Simulation summary

| Formula | Symmetry | Method | Reflectivity at 450 nm [%] | Reflectivity at 550 nm [%] | Reflectivity at 633 nm [%] | Reflectivity at 650 nm [%] |
|---|---|---|---|---|---|---|
| YZrPd2 | P4/mmm | r²SCAN | 30 | 51 | 56 | 56 |